First-principles data

compound & symmetry & case & functional & remark & result \\
\hline
CaZnPH & P6$_3$mc, No. 186 & (11$\bar{2}$0) facet, 4.0 Å thick & r2SCAN & - & ionization energy 4.71 eV \\
AlInBi$_4$Se$_8$ & P2/m, No. 10 & - & r2SCAN & doubtful: it relaxed to a cell whose proportions differ from the given one's by over 8% & enthalpy of formation -0.42 eV atom⁻¹ \\
Li$_2$TeCl$_6$ & P$\bar{3}$1m, No. 162 & atomically thin sheet, 2 layers thick & r2SCAN+D3(BJ) & - & CBM effective mass 1.07 mₑ \\
Li2ZnGeS4 & Pc & Bi substituting for Ge, 1 in 4 & PBEsol & - & substitutional energy 1.79 eV \\
Al$_5$As$_3$Sb$_2$ & Imm2, No. 44 & (010) facet, 10.4 Å thick & HSE06 & - & electron affinity (EA) 4.38 eV \\
MgCoNi$_2$C & P4/mmm, No. 123 & neutral antisite cobalt on the nickel sublattice, simulation box of 30 atoms & HSE06 & - & electronic density of states near the Fermi level (within about 0.4 eV) 0.326 states/eV per atom \\
Sr$_2$ZrAlO$_6$ & Fm$\bar{3}$m, No. 225 & zirconium-site molybdenum, site fraction 1/4 & HSE12s & doubtful & electronic density of states near the Fermi level (within about 0.4 eV) 0.223 states/eV per atom \\
Fe2Co5Si & Pbam & - & PBEsol & without LO-TO splitting & highest Γ-point phonon frequency 407 cm^-1 \\
HfCrRuAl & F$\bar{4}$3m, No. 216 & neutral ruthenium-site vacancy, simulation box of 32 atoms & r2SCAN & - & average outward breathing displacement of the defect's nearest neighbours -0.048 Å; maximum host-atom displacement 0.127 Å \\
Ru$_3$PtNi$_2$ & Pmma, No. 51 & (100) facet, 7.4 Å thick & r2SCAN & - & electronic density of states near the Fermi level (within about 0.2 eV) 1.575 states/eV per atom \\
Sc$_3$In$_5$ & Cmmm, No. 65 & neutral indium-site vacancy (site 3 of 3), 32-site supercell, μ_In at the In-rich limit & LDA & doubtful: it includes the strain energy of another functional's geometry & formation enthalpy 1.89 eV \\
Mn2CoSb & F-43m & (110) surface, 4.2 Å film & vdW-DF-cx & - & theoretical band gap E$_g$ 0.00 eV \\